At the r2SCAN+rVV10 with HSE06 band edges level, the Pnma LaYO3(100)/Pa-3 PtP2(110) heterojunction shows a valence offset (film less substrate) of -2.11 eV and a conduction offset (film less substrate) of 2.48 eV.
According to r2SCAN+rVV10 with HSE06 band edges, the Pm-3m SrTiO3(100)/P4/nmm CaHCl(001) heterojunction has a valence offset (film less substrate) of 0.854 eV and a conduction offset (film less substrate) of -0.732 eV.